Compound; Symmetry; Case; Method; Remark; Work function [eV]
LaSc5Al4 (110) surface; P4/mmm, no. 123; slab thickness = 9.5 Å; HSE06; -; 3.43
Ta3C2 (11-20) surface; R-3m, no. 166; slab thickness = 7.8 Å; r2SCAN; -; 3.63
InAu2Sb (110) surface; P4/mmm, no. 123; slab thickness = 11.2 Å; HISS; doubtful; 4.48
AgZnGa; -; (11-20) film, about 9 Å thick; r2SCAN; -; 4.38
ScAg2Zn (110) surface; P4mm, no. 99; slab thickness = 9.4 Å; LDA; -; 3.82
Zr6CuAs2 (10-10) surface; P-62m, no. 189; slab thickness = 6.4 Å; HSE06; -; 3.61
W5Ag3 (100) surface; Immm, no. 71; slab thickness = 8.3 Å; HSE06; -; 4.00
La2AuGe (110) surface; Fm-3m, no. 225; slab thickness = 10.5 Å; HISS+SOC; -; 2.98